Q: What does DD-PBE0 on HSE06 geometries give for the Li-H pair (Li_Mg–Hᵢ) in B1 MgO (charge -1, spin 1/2, about C3v symmetry, nucleus: H with 1 Li at 1.69 Å, 3 O at 1.90 Å and 3 Mg at 1.97 Å, part of the defect and with the most spin) (remark: this charge is never the stable one)?
A: The ¹H isotropic hyperfine coupling constant is 1233 MHz, the T(¹H) (A∥ = A_iso + 2T) is 7.11 MHz and the Voronoi spin population of the atom is 0.542 electrons.

Task: estimate the r2SCAN on HSE06 geometries result for the N-H pair (N_O–Hᵢ) in θ-Al₂O₃ (charge -1, spin 1/2, on the O site with 3 Al at a mean 1.83 Å, about Cs symmetry, nucleus: H with 1 N at 1.09 Å, part of the defect and with the most spin) (remark: this charge is never the stable one).
Answer: ¹H isotropic hyperfine coupling constant 9.98 MHz, T(¹H) (A∥ = A_iso + 2T) 34.0 MHz and Voronoi spin population of the atom 0.259 electrons

Q: What does HSE06 give for a vanadium substitutional on Si adjacent to interstitial H in 4H-SiC (4H polytype, charge -2, spin 1, on the quasi-cubic site of Si, about Cs symmetry, nucleus: H with 1 V at 1.70 Å and 3 Si at 1.86 to 1.87 Å, part of the defect, 1.7 Å from the atom with the most spin)?
A: The ¹H isotropic hyperfine coupling constant is -19.5 MHz, the T(¹H) (A∥ = A_iso + 2T) is 14.0 MHz, the Voronoi spin population of the atom is 0.056 electrons, the spin-up minus spin-down s occupation in the atom's PAW sphere is -0.010 electrons and the p-orbital spin population in the atom's PAW sphere is 0.002 electrons.

Q: What does DD-PBE0 on HSE06 geometries give for the Mg-H pair (Mg_Hf–Hᵢ) in ZrHfO₄ in Pc, no. 7 (polar orthorhombic phase, Hf and Zr in alternate (001) planes, charge 0, spin 1/2, about C1 symmetry, nucleus: H with 1 O at 0.98 Å, 1 Mg at 2.14 Å and 1 Zr at 2.54 Å, part of the defect, 2.98 Å from the atom with the most spin) (remark: this charge is never the stable one)?
A: The ¹H isotropic hyperfine coupling constant is -0.25 MHz, the T(¹H) (A∥ = A_iso + 2T) is 2.30 MHz and the Voronoi spin population of the atom is 0.000 electrons.

Task: estimate the PBEsol on HSE06 geometries result for the H-H pair (Hᵢ–Hᵢ) in zircon-type ZrSiO₄ (charge -1, spin 1/2, about C1 symmetry, nucleus: H with 1 H at 0.74 Å and 1 Zr at 2.29 Å, part of the defect, 2.74 Å from the atom with the most spin) (remark: this charge is never the stable one).
Answer: ¹H isotropic hyperfine coupling constant 7.43 MHz, T(¹H) (A∥ = A_iso + 2T) -3.60 MHz and Voronoi spin population of the atom 0.031 electrons

Task: estimate the HSE06 result for the Zr-H pair (Zr_Hf–Hᵢ) in monoclinic HfO₂ (charge 0, spin 1/2, about C1 symmetry, nucleus: H with 1 O at 0.98 Å and 1 Zr at 2.34 Å, part of the defect, 2.34 Å from the atom with the most spin) (remark: this charge is never the stable one).
Answer: ¹H isotropic hyperfine coupling constant 8.10 MHz, T(¹H) (A∥ = A_iso + 2T) 3.40 MHz, Voronoi spin population of the atom 0.015 electrons and spin-up minus spin-down s occupation in the atom's PAW sphere 0.002 electrons

Task: estimate the HSE06 result for the B-H pair (B_Ga–Hᵢ) in zinc-blende GaAs (charge 0, spin 1/2, about C3v symmetry, nucleus: H with 1 B at 1.23 Å, part of the defect, 2.02 Å from the atom with the most spin).
Answer: ¹H isotropic hyperfine coupling constant 38.6 MHz, T(¹H) (A∥ = A_iso + 2T) 21.3 MHz, Voronoi spin population of the atom 0.121 electrons, spin-up minus spin-down s occupation in the atom's PAW sphere 0.011 electrons and p-orbital spin population in the atom's PAW sphere 0.011 electrons

Task: estimate the PBEsol on HSE06 geometries result for B on Si's site next to interstitial H in HfSiO4 in I41/amd (charge +1, spin 1/2, about C1 symmetry, nucleus: H with 1 O at 0.98 Å and 1 Hf at 2.55 Å, part of the defect, 2.71 Å from the atom with the most spin).
Answer: ¹H isotropic hyperfine coupling constant 0.72 MHz, T(¹H) (A∥ = A_iso + 2T) 2.17 MHz and Voronoi spin population of the atom 0.000 electrons

Q: What does r2SCAN on HSE06 geometries give for the N-H pair (N_B–Hᵢ) in hexagonal BN (at the measured lattice, charge -2, spin 1/2, about C1 symmetry, nucleus: H with 1 N at 1.05 Å, part of the defect, 2.74 Å from the atom with the most spin)?
A: The ¹H isotropic hyperfine coupling constant is -1.24 MHz, the T(¹H) (A∥ = A_iso + 2T) is 7.59 MHz and the Voronoi spin population of the atom is 0.018 electrons.